Simulation summary

DFT-LDA gives trigonal Hf2VS5Te (P3m1) (on the lattice of Hf2TaS5Te) a density of states within about 0.2 eV of the Fermi level of 0.375 states/eV per atom, a spin polarisation near the Fermi level of 66.47 % and a largest spin moment on one atom of 1.153 μB.
HSEsol predicts that CaAl2S4 (I422) (+0.8% uniaxial strain along [100]) has an electron effective mass of 0.45 electron masses.